Computed values

- (101) surface of α-cristobalite SiO2 with 4.9 Q³ silanols/nm², band of the O-H stretch of OH bonded to Si (2 modes per cell) at the reacting site after the step O-HfBr3* + H2O → O-HfBr2(OH)* + HBr (earlier: HfBr4 binds at O-H and loses Br as HBr), cell area 1.6 nm²: PBEsol (remark: such values missed their lab check in r2SCAN+rVV10; the product may have lower forms) harmonic wavenumber (intensity-weighted mean) 3614 cm-1